First-principles data

Within DFT-PBEsol, the (11-20) Al2GaAs3 surface (space group #156) (4.0 Å thin film) is found to have a mean distance to the closest neighbouring atom of 2.404 Å, a film thickness t from the outermost nuclear positions of 2.505 Å and a smallest interatomic separation of 2.400 Å.
A sheet of Ta4ZnNiSe10 was studied in DFT-PBE, where its mean distance to the closest neighbouring atom equals 2.462 Å, its thickness t measured between outermost atomic centres equals 4.532 Å, its lattice parameter a equals 3.560 Å, its cell length b equals 15.68 Å, its mean interatomic distance between nickel and its 4 nearest neighbouring atoms equals 2.369 Å and its mean interatomic distance between zinc and its 4 nearest neighbouring atoms equals 2.419 Å.
the (11-20) IrCoSi4 surface (space group #166) (3.9 Å thin film) was studied in DFT-PBEsol, where its mean distance to the closest neighbouring atom equals 2.275 Å, its film thickness t from the outermost nuclear positions equals 2.028 Å and its smallest interatomic separation equals 2.221 Å.
Within DFT-PBE, the (11-20) LaYO3 surface (space group #156) (3.8 Å thin film) is found to have a mean distance to the closest neighbouring atom of 2.177 Å, a film thickness t from the outermost nuclear positions of 2.514 Å and a smallest interatomic separation of 2.142 Å.
the (100) ordered SrZr0.5Ti0.5O3 surface (space group #87) (8.5 Å thin film) was studied in DFT-PBE, where its mean distance to the closest neighbouring atom equals 2.062 Å, its film thickness t from the outermost nuclear positions equals 7.745 Å and its smallest interatomic separation equals 1.772 Å.
the (11-20) LiCoO2 surface (space group #186) (4.3 Å thin film) was studied in DFT-PBE, where its mean distance to the closest neighbouring atom equals 1.842 Å, its film thickness t from the outermost nuclear positions equals 2.720 Å and its smallest interatomic separation equals 1.781 Å.
Within r2SCAN+D3(BJ), a two-dimensional structure of ordered In0.5Ga0.5S0.5Se0.5 (space group #186) (number of layers: 1) is found to have a mean distance to the closest neighbouring atom of 2.491 Å, a thickness t measured between outermost atomic centres of 4.969 Å and a lattice parameter a of 3.803 Å.
Within DFT-PBEsol, the (001) rutile GeO2 surface (space group #136) (4.3 Å thin film) is found to have a mean distance to the closest neighbouring atom of 1.781 Å, a film thickness t from the outermost nuclear positions of 3.218 Å and a smallest interatomic separation of 1.761 Å.
the (100) GeSc2SeTe3 surface (space group #44) (14.5 Å thin film) was studied in DFT-PBE, where its mean distance to the closest neighbouring atom equals 2.730 Å, its film thickness t from the outermost nuclear positions equals 12.36 Å and its smallest interatomic separation equals 2.563 Å.
A two-dimensional structure of Al2PbGeI2 (space group #156) (2 layers thick) was studied in PBE+D3(BJ), where its mean distance to the closest neighbouring atom equals 2.831 Å, its thickness t measured between outermost atomic centres equals 20.63 Å and its average interlayer spacing equals 12.02 Å.
Within DFT-PBEsol, the (001) ordered Ge0.5Si0.5O2 surface (space group #4) (7.0 Å thin film) is found to have a mean distance to the closest neighbouring atom of 1.642 Å, a film thickness t from the outermost nuclear positions of 6.512 Å and a smallest interatomic separation of 1.632 Å.
Within DFT-PBE, the (100) surface of LaSi (space group Cmcm) (11.5 Å film) is found to have a mean distance to the closest neighbouring atom of 2.778 Å, a film thickness t from the outermost nuclear positions of 8.964 Å and a smallest interatomic separation of 2.402 Å.
the (11-20) ordered GaP0.4As0.6 surface (space group #160) (7.9 Å thin film) was studied in DFT-PBEsol, where its mean distance to the closest neighbouring atom equals 2.383 Å, its film thickness t from the outermost nuclear positions equals 6.600 Å and its smallest interatomic separation equals 2.319 Å.
Within DFT-PBE, the (010) CoFe surface (space group #38) (6.0 Å thin film) is found to have a mean distance to the closest neighbouring atom of 2.414 Å, a film thickness t from the outermost nuclear positions of 4.062 Å and a smallest interatomic separation of 2.380 Å.
The (001) surface of NbGe2 (space group I4/mmm) (8.5 Å film) was studied in DFT-PBEsol, where its mean distance to the closest neighbouring atom equals 2.634 Å, its film thickness t from the outermost nuclear positions equals 6.636 Å and its smallest interatomic separation equals 2.621 Å.
A two-dimensional structure of AlScO3 (space group #156) (2 layers thick) was studied in PBE+D3(BJ), where its mean distance to the closest neighbouring atom equals 1.853 Å, its thickness t measured between outermost atomic centres equals 11.38 Å and its average interlayer spacing equals 6.952 Å.
A sheet of GeSb2SeTe3 (space group Cm) (1 layer) was studied in rev-vdW-DF2, where its mean distance to the closest neighbouring atom equals 2.907 Å, its thickness t measured between outermost atomic centres equals 11.06 Å, its lattice parameter a equals 4.182 Å and its cell length b equals 7.233 Å.
Within PBE+D3(BJ), a two-dimensional structure of ScSbSeTe2 (space group #160) (3 layers thick) is found to have a mean distance to the closest neighbouring atom of 2.873 Å, a thickness t measured between outermost atomic centres of 26.59 Å and an average interlayer spacing of 9.829 Å.
the (100) LaPd2Ge2 surface (space group #139) (4.4 Å thin film) was studied in DFT-PBE, where its mean distance to the closest neighbouring atom equals 2.583 Å, its film thickness t from the outermost nuclear positions equals 2.685 Å and its smallest interatomic separation equals 2.508 Å.
the (010) ordered InBr0.5I0.5 surface (space group #38) (7.0 Å thin film) was studied in DFT-PBEsol, where its mean distance to the closest neighbouring atom equals 2.971 Å, its film thickness t from the outermost nuclear positions equals 4.617 Å and its smallest interatomic separation equals 2.741 Å.
Within r2SCAN+D3(BJ), a two-dimensional structure of HfSSe (space group #12) (number of layers: 1) is found to have a mean distance to the closest neighbouring atom of 2.579 Å, a thickness t measured between outermost atomic centres of 3.194 Å, a lattice parameter a of 3.689 Å and a cell length b of 6.380 Å.
Within DFT (LDA), the (10-10) ε-TaN surface (space group #189) (7.4 Å thin film) is found to have a mean distance to the closest neighbouring atom of 2.063 Å, a film thickness t from the outermost nuclear positions of 5.558 Å and a smallest interatomic separation of 2.030 Å.
Within DFT-PBEsol, the (11-20) L11 PtCu surface (space group #166) (6.8 Å thin film) is found to have a mean distance to the closest neighbouring atom of 2.555 Å, a film thickness t from the outermost nuclear positions of 5.183 Å and a smallest interatomic separation of 2.536 Å.
Within DFT-PBE, the (010) Fe3Co2Ni surface (space group #65) (5.8 Å thin film) is found to have a mean distance to the closest neighbouring atom of 2.427 Å, a film thickness t from the outermost nuclear positions of 4.000 Å and a smallest interatomic separation of 2.385 Å.